Task: estimate the r²SCAN result for Ag2CuIn4 (space group C2/m).
Answer: lattice constant a 12.49 Å, lattice constant b 4.365 Å, lattice constant c 5.756 Å, density 8.279 g/cm³, mean distance to the nearest neighbour 2.687 Å and β of the conventional cell 109.2 °

Q: What does PET-OMat-S (machine-learned potential) give for InAg2Sn4 (space group C2/m)?
A: The volume is 26 Å³/atom.

Task: estimate the BLYP result for Ni3AgSn2Bi (space group Cm).
Answer: density of states within about 0.2 eV of the Fermi level 0.542 states/eV per atom

Q: What does r2SCAN+D3(BJ) give for C4H4Cl2HgN2O (space group P2_1/c) (external pressure of 1.5 GPa) (remark: doubtful)?
A: The hole mass (harmonic mean over directions) is 8.092 m_e.